Computed values

wurtzite ZnO (space group P63mc), +2.4% biaxial strain in the (0001) plane
functional: PET-MAD-S 1.6 (machine-learned potential)
energy relative to the unstrained cell: 9.160 meV/atom
mean in-plane stress, positive in tension: 5.069 GPa

rock-salt SrTe (space group Fm-3m), +1.6% biaxial strain in the (001) plane, other dimensions held
functional: PET-OMat-S (machine-learned potential)
energy relative to the unstrained cell: 5.010 meV/atom
mean in-plane stress, positive in tension: 1.248 GPa

wurtzite aluminum nitride, uniaxially strained by -1.2% along [1-100]
functional: r²SCAN
energy relative to the unstrained cell: 1.723 meV/atom
uniaxial stress, positive in tension: -4.213 GPa

zinc-blende indium phosphide (space group F-43m), uniaxially strained by +2% along [111]
functional: Vashishta (force field)
energy relative to the unstrained cell: 3.014 meV/atom
uniaxial stress, positive in tension: 1.936 GPa

lithium arsenide (space group P63/mmc), uniaxially strained by +3% along [0001]
functional: PET-OMat-S (machine-learned potential)
energy relative to the unstrained cell: 3.913 meV/atom
uniaxial stress, positive in tension: 2.427 GPa

wurtzite gallium nitride, uniaxially strained by -3% along [0001], zero transverse strain
functional: GGA-PBE
energy relative to the unstrained cell: 13.04 meV/atom
uniaxial stress, positive in tension: -11.55 GPa

potassium tantalate (space group Pm-3m), under biaxial strain of +0.75% in the (001) plane
functional: PET-MAD-S 1.6 (machine-learned potential)
energy relative to the unstrained cell: 1.897 meV/atom
mean in-plane stress, positive in tension: 3.158 GPa

cooperite (platinum(II) sulfide), under biaxial strain of -3% in the (001) plane, other dimensions fixed
functional: GFN1-xTB (tight binding)
remark: doubtful: it relaxed to a cell whose proportions differ from the given one's by over 8%
energy relative to the unstrained cell: 26.80 meV/atom
mean in-plane stress, positive in tension: -8.242 GPa

rock-salt SrSe (space group Fm-3m), -1.5% biaxial strain in the (001) plane
functional: WC
energy relative to the unstrained cell: 5.158 meV/atom
mean in-plane stress, positive in tension: -1.965 GPa

2H-SnS2 (space group P-3m1), +1% biaxial strain in the (0001) plane, other dimensions held
functional: LDA
energy relative to the unstrained cell: 2.114 meV/atom
mean in-plane stress, positive in tension: 1.630 GPa

NaN3 (space group R-3m), +1.6% biaxial strain in the (0001) plane, other dimensions held
functional: GGA-PBEsol
energy relative to the unstrained cell: 0.843 meV/atom
mean in-plane stress, positive in tension: 0.733 GPa

tetragonal calcium carbide, uniaxially strained by +3% along [110], zero transverse strain
functional: GGA-PBEsol
energy relative to the unstrained cell: 3.998 meV/atom
uniaxial stress, positive in tension: 2.861 GPa

rock-salt TiN (space group Fm-3m), +1% uniaxial strain along [111]
functional: GFN1-xTB (tight binding)
energy relative to the unstrained cell: 0.885 meV/atom
uniaxial stress, positive in tension: 2.638 GPa

B1 sodium bromide, uniaxially strained by +2% along [001]
functional: r2SCAN+D3(BJ)
energy relative to the unstrained cell: 1.478 meV/atom
uniaxial stress, positive in tension: 0.919 GPa

sphalerite zinc telluride, under biaxial strain of +1.5% in the (001) plane
functional: Stillinger-Weber (force field)
energy relative to the unstrained cell: 2.787 meV/atom
mean in-plane stress, positive in tension: 1.063 GPa

layered LiCoO2 (space group R-3m), +2.4% biaxial strain in the (0001) plane
functional: PET-OMat-S (machine-learned potential)
energy relative to the unstrained cell: 10.73 meV/atom
mean in-plane stress, positive in tension: 8.651 GPa